formula  symmetry  functional  remark  formation enthalpy [eV atom⁻¹]
tetragonal Cs2SnCl5I  I4mm  HSE06  -  -1.5
W2SnS4Se2  P3m1  HSE06  doubtful: it includes the strain energy of another functional's geometry  -0.4
Au2InGaO4  P-6m2  r2SCAN  -  -1.2
PbCd2STe2  P3m1  LDA  -  -0.4
Zr2FeGe  P21/m  r²SCAN+rVV10  -  -0.4
Y4O4I3Br  Cm  r²SCAN+D3(BJ)  -  -3.2
tetragonal LaIr2B2C  I4/mmm  PBEsol  -  -0.6
SnCdSe2  P-4m2  SCAN  doubtful: it includes the strain energy of another functional's geometry  -0.4